DFT results

compound; symmetry; case; functional; remark; result
ordered PbS0.4Se0.6; No. 71; -; r²SCAN+SOC; doubtful: the gap is so narrow that the bands may be crossed or inverted; calculated bandgap energy 0.12 eV
Ti3Rh3Pt3CuPd2; No. 2; -; DFT (r2SCAN); -; calculated bandgap energy 0.00 eV
VCo2Ni3; No. 8; -; DFT-PBEsol; doubtful; "N(E) within ~0.4 eV of EF 1.215 states/eV per atom; spin polarisation near the Fermi level -33.97 %; largest on-site spin moment 1.081 μB; mixing enthalpy with respect to C2/m VNi5 and C2/m VCo5 26.84 meV atom⁻¹"
ScHfZr6; No. 38; Nb incorporated on the Hf sublattice, 1/4 substitution; SevenNet-0 (machine-learned potential); -; ΔE_sub 0.42 eV
In4Ga3P2As5; No. 160; -; HSEsol; -; "calculated maximum bandgap in the neighbourhood of the Fermi energy 0.405 eV; calculated HOMO-LUMO gap 0.405 eV"
Mg2HfZrRh4; No. 123; Ta incorporated on the Hf sublattice, 1/4 substitution; OFR2; -; N(E) within ~0.4 eV of EF 0.370 states/eV per atom
Ba2SrReO6; C2/m; neutral Cu interstitial, 30-atom cell; r²SCAN+rVV10; doubtful: a missing or small moment may come from starting with too little spin, or none; "spin polarisation near the Fermi level 27.14 %; net spin magnetic moment per cell 1.186 μB; largest on-site spin moment 0.671 μB"
ZrPd5As; P4/mmm; neutral As-on-Pd antisite (11-fold site), 28-atom cell; optB88-vdW; -; N(E) within ~0.4 eV of EF 0.463 states/eV per atom
(100) AgCuIn2Te4 surface; No. 121; thickness t = 12.6 Å; DFT (r2SCAN); -; EA 4.80 eV
(11-20) Co2NiAl3 surface; No. 156; thickness t = 4.0 Å; EAM (force field); -; surface energy σ 2.61 J m-2
BiAs3Se6; P21/m; -; PET-OMAD-S (machine-learned potential); -; V/N 24.5 Å³ per atom
(10-10) MgYAl surface; No. 194; thickness t = 17.4 Å; DFT-PBEsol; -; surface energy σ 1.53 J m-2
MgZrZn2; -; (110)-oriented film, with a thickness of about 12 Å; SOGGA; -; calculated bandgap energy 0.00 eV
(010) Rb3LaCl6 surface; No. 12; thickness t = 8.0 Å; DFT (r2SCAN); -; surface energy σ 0.13 J m-2
fcc Pt; -; substitutional Nb, 6.25% Nb substitution; MS1; -; N(E) within ~0.4 eV of EF 1.112 states/eV per atom
CaAu4Ag2; No. 139; -; r²SCAN-L; doubtful: it includes the strain energy of another functional's geometry; heat of formation -0.36 eV/atom
TaMoSe3Te; -; freestanding sheet; DFT (r2SCAN); -; EA 5.10 eV
Nb3Te; Pm-3n; Mg substituting for Nb, 1 in 24; hybrid DFT (HSE06); -; ΔE_sub 1.80 eV
(001) La2IrRhB2N2 surface; No. 115; thickness t = 22.5 Å; r²SCAN+SOC; -; work function Φ 1.85 eV
(001) CrIr4 surface; No. 87; thickness t = 7.5 Å; DFT-PBEsol; -; work function Φ 5.38 eV
Co2AgSn4; No. 166; -; r²SCAN+rVV10; -; N(E) within ~0.2 eV of EF 0.508 states/eV per atom
(11-20) MgCdZn2Te4 surface; No. 156; thickness t = 6.6 Å; vdW-DF2; -; EA 3.96 eV
LiEuPSe4; No. 40; neutral P-site vacancy, 28-atom cell, chemical potentials of the pure elements; DFT (r2SCAN); -; E_f 1.87 eV
(110) Cs2KCrBr6 surface; No. 225; thickness t = 15.7 Å; DFT-PBEsol; -; surface energy σ 0.15 J m-2
CsCu2Cl2I; P21/m; (100) surface, 7.1 Å film; HSE12s; doubtful: it includes the strain energy of another functional's geometry; surface energy σ 0.11 J m-2
AgP2BiS6; No. 2; Se incorporated on the S sublattice (site 2 of 6), 1/24 substitution; optB86b-vdW; doubtful: it includes the strain energy of another functional's geometry; ΔE_sub 0.42 eV
Bi2S3O12; No. 15; Ge incorporated on the Bi sublattice, 1/4 substitution; r²SCAN+D3(BJ); -; net spin magnetic moment per cell 1 μB
Ta2Co3; No. 43; -; hybrid DFT (HSE06); -; N(E) within ~0.4 eV of EF 0.545 states/eV per atom
InGaZnO4; R3m; (11-20) surface, 5.0 Å film; DFT-PBEsol; doubtful: the cells may differ in a second way, such as a distortion that only some of them made, so their differences needn't come from the stated change; surface energy σ 1.23 J m-2
Ti2NbMo3N6; R3; W substituting for Ti (site 1 of 2), 1 in 8; hybrid DFT (HSE06); -; N(E) within ~0.4 eV of EF 0.286 states/eV per atom
stannite Cu2ZnGeS4; -; Re incorporated on the Zn sublattice, 1/5 substitution; hybrid DFT (HSE06); doubtful: it includes the strain energy of another functional's geometry; ΔE_sub 4.36 eV
Sr4Zn; No. 139; -; DFT-PBEsol; -; "second-order elastic constant C33 27.36 GPa; second-order elastic constant C44 12.76 GPa; Hill-averaged Poisson ratio 0.224; polycrystalline longitudinal sound velocity 3.095 km/s; transverse wave speed cT in a polycrystalline solid 1.847 km/s; elastic-constant Debye temperature TD 175.3 K"